1. InAlN2 [P3m1], neutral Al vacancy, 36-atom cell, from the pure elements: PBEsol formation enthalpy 8.73 eV
2. monoclinic cobalt gallium arsenide Co2GaAs(100) [P2_1], 9.3 Å film: PBE vacuum work function 4.38 eV
3. hexagonal TaMoS2Se2 [P-6m2], neutral Ta vacancy (V_Ta), under -3% of biaxial strain in the (0001) plane (on the ordered crystal's own axes), 24-atom cell, from the pure elements: PBE+D3(BJ) formation enthalpy 2.92 eV
4. tetragonal magnesium zinc oxide Mg2ZnO3(001) [I4/mmm], 19.0 Å film: PBE0@PBE calculated band gap E_g 4.78 eV
5. monoclinic Ga2TeSe [Cm], atomically thin sheet, 1 layer: PBE+D3(BJ) heat of formation -0.35 eV per atom
6. monoclinic scandium indium aluminum nitride Sc2InAlN4(010) [C2/m], 6.4 Å film: PBE average nearest-neighbor distance 2.019 angstrom, slab thickness between the outermost nuclei 4.913 angstrom, shortest nearest-neighbor distance 1.892 angstrom
7. Co3NiGeSi3 [R3], Ga substituting for Ge, 1 in 4: r²SCAN+SOC DOS near E_F (about ±0.4 eV) 0.311 states/eV per atom
8. orthorhombic intermetallic Ag2NiSn [Pmn2_1]: PBEsol heat of formation 0.01 eV per atom
9. C49 hafnium disilicide(001), 5.5 Å film: vdW-DF (remark: doubtful: it includes the strain energy of another functional's geometry) surface energy per unit area 1.45 J/m²
10. monoclinic FeTaO4 (iron(III) tantalate) [P2_1/c], (001) slab, 7.6 Å film: PBEsol (remark: not the ground state) DOS near E_F (about ±0.2 eV) 0.248 states/eV per atom, electron spin polarization in an energy window around E_F -62.90 %, largest local magnetic moment (spin contribution) 3.796 μ_B
11. ZrFePdSi2 [I-4m2]: PBE bulk elastic modulus 174 GPa
12. monoclinic Y2ScAl2InN6 [C2/m]: LDA (remark: doubtful: it includes the strain energy of another functional's geometry) alloy formation enthalpy from the C2/m parent compounds Y2Sc3InN6 and Y2Al3InN6 53.26 meV/atom
13. orthorhombic MgGeN2 [Pna21], (100) surface, 13.7 Å film: PBEsol+D3(BJ) IP 4.89 eV
14. rhombohedral magnesium zinc selenide MgZnSe2(11-20) [R3m], 8.2 Å film: PBEsol+D3(BJ) calculated minimum vertical band gap 2.263 eV
15. InSb (indium antimonide), (110) slab, 14.1 Å film: PBE+D3(BJ) IP 4.52 eV [experimental value: ionisation energy = 4.77 eV (single crystal, (110) face, 300 K, p-type, 5e14 cm-3, photoelectric emission)]
16. hexagonal MoN (molybdenum mononitride) [P6_3/mmc], Mo-site Mn (Mn_Mo) (site 1 of 2), 1 in 16: PBE DOS near E_F (about ±0.4 eV) 0.450 states/eV per atom, electron spin polarization in an energy window around E_F 10.64 %, cell spin magnetic moment 2.99 μ_B, largest local magnetic moment (spin contribution) 3.027 μ_B
17. 3C-germanium carbide, C-site N (N_C), 1 in 16: PBE (remark: doubtful) cell spin magnetic moment 0.106 μ_B, largest local magnetic moment (spin contribution) 0.006 μ_B
18. WS2 (tungsten disulfide), atomically thin sheet: PBEsol IP 5.74 eV
19. Cd4HgSSe4 [R3m], (11-20) surface, 4.3 Å film: PBE CBM depth below vacuum 3.69 eV
20. cubic Si7C [P-43m]: PBE average volume per atom 17.6 Å3/atom
21. SnO2 [P3121], (0001) surface, 10.4 Å film: HSE06@PBE IP 8.69 eV [experimental value: SnO2 (P42/mnm): ionisation energy = 8.6 eV]
22. Si3H, atomically thin sheet: LDA calculated minimum vertical band gap 1.348 eV
23. rhombohedral PbSnSTe [R3m]: SCAN (remark: doubtful: the gap is so narrow that the bands may be inverted) conduction-band effective mass 0.14 m₀
24. cubic mercury manganese oxide HgMnO3 [Pm-3m], Hg-site Ag (Ag_Hg), 12.5% Ag: PBEsol (remark: doubtful) DOS near E_F (about ±0.4 eV) 0.429 states/eV per atom, electron spin polarization in an energy window around E_F 68.30 %
25. trigonal SnSi2Ge3(11-20) [P3m1], 6.1 Å film, hydrogen-capped: PBEsol CBM depth below vacuum 3.28 eV
26. trigonal magnesium cadmium zinc oxide MgCd3Zn2O6 [P3m1], Zn-site Cu (Cu_Zn) (site 2 of 2), 16.7% Cu: PBE0 cell spin magnetic moment 1 μ_B, largest local magnetic moment (spin contribution) 0.778 μ_B
27. 3R-molybdenum disulfide, atomically thin sheet, 2 layers: HSE06@PBE (remark: doubtful) CBM depth below vacuum 3.78 eV [experimental value: MoS2 (P63/mmc): electron affinity = 4 eV]
28. monoclinic GaAl2As2P [Cm]: PBE (remark: doubtful) conduction-band effective mass 0.35 m₀
29. rhombohedral Al8P3As5 [R3m], neutral Al vacancy (V_Al) (site 3 of 8), 48-atom cell: PBEsol average displacement of first-nearest-neighbor atoms away from the defect site -0.056 angstrom, largest host-atom relaxation distance 0.123 angstrom
30. monoclinic sodium lithium sulfide NaLiS2 [C2/m]: LDA (remark: doubtful: it includes the strain energy of another functional's geometry) heat of formation -1.05 eV per atom
31. CuPt-type GaInAs2: MACE-MPA-0 (machine-learned potential) average volume per atom 26.8 Å3/atom
32. V2MoO8, Sn substituting for V (site 2 of 2) in a sheet, 1 in 6: PBE a-axis length 3.693 angstrom, lattice constant b 18.61 angstrom, separation of the outermost nuclei along the surface normal 5.119 angstrom, average distance from the dopant site to its 5 nearest neighbors 2.027 angstrom, relative change in area per atom 1.336 %